Formula, Space group, Functional, Remark, Mixing energy relative to Cu2HgIn2S5 and Cu2HgIn2Se5 in the Cm structure [meV per atom]
Cu2HgIn2S2Se3, No. 8, LDA, doubtful: it includes the strain energy of another functional's geometry, 0.051